Formula  Symmetry  Case  Functional  Result
tetragonal SnSr4P  P4/mmm  neutral antisite Sn on the P sublattice, supercell of 24 atoms  r2SCAN  DOS within ~0.4 eV of EF 0.354 states/eV per atom
PtCo2  -  (001)-oriented film, ~11 Å thick  PBEsol  E_vac − EF 5.15 eV